[r2SCAN] ErFeZn2 (P1): enthalpy of formation = -0.29 eV/atom
[r2SCAN] RuAl2Si (P2_1/c): enthalpy of formation = -0.37 eV/atom
[r2SCAN] Hf4TaBC4 (I4/m): enthalpy of formation = -0.96 eV/atom
[r2SCAN+rVV10] LaAl3Te6 (P-62m): enthalpy of formation = -0.68 eV/atom